Calculated properties

- BeSiP2(11-20) surface (R3m), t_film = 5.4 Å: r2SCAN+D3(BJ) E_vac − EF 5.73 eV
- ordered Ga0.5Al0.5Sb(11-20) surface (R3m), t_film = 8.6 Å: HSE06@PBE electron affinity χ 3.79 eV
- NiCoSi4 (R-3m): DFT-LDA electronic density of states near the Fermi level (within about 0.2 eV) 0.175 states/eV per atom
- Sn2CuPt(010) surface (Pnnm), t_film = 3.5 Å: DFT-LDA E_vac − EF 4.59 eV